formula & system & method & remark & result \\
\hline
amorphous Te$_{60}$Ge$_{35}$Sb$_{5}$ & - & r2SCAN with HSE06's shift & a learned potential made the glass & refractive index at a wavelength of 1550 nm 4.822 \\
amorphous Ge47In19Se34 & - & r2SCAN+rVV10 & a learned potential made the glass; this method failed its lab check; its conductivities tend to be low & thermal conductivity at 300 K from Allen-Feldman theory 0.238 W/mK; α(300 K) 0.155 mm²/s \\
amorphous AlN & Nb on Al's site, mean over sites & HSE06 & this method missed its lab check in oxides; a learned potential made the glass & E$_{t}$ − E$_{V}$, vertical transition 0 → +1 1.67 eV; vertical CTL (0 → +1) depth from the CBM 1.85 eV; E$_{t}$ − E$_{V}$, vertical transition -1 → 0 2.32 eV; vertical CTL (-1 → 0) depth from the CBM 1.22 eV \\
amorphous Y$_{2}$O$_{3}$–HfO$_{2}$–Al$_{2}$O$_{3}$–La$_{2}$O$_{3}$ (22.7 mol% Y$_{2}$O$_{3}$, 43.8 mol% HfO$_{2}$, 19.5 mol% Al$_{2}$O$_{3}$, 14.1 mol% La$_{2}$O$_{3}$) & - & r2SCAN+rVV10 & a learned potential made the glass & harmonic phonon specific heat at 100 K 0.159 J/g·K; harmonic phonon specific heat at 150 K 0.237 J/g·K; harmonic phonon specific heat at 200 K 0.297 J/g·K; harmonic phonon specific heat at 250 K 0.342 J/g·K; harmonic phonon specific heat at 300 K 0.374 J/g·K; harmonic phonon specific heat at 400 K 0.416 J/g·K \\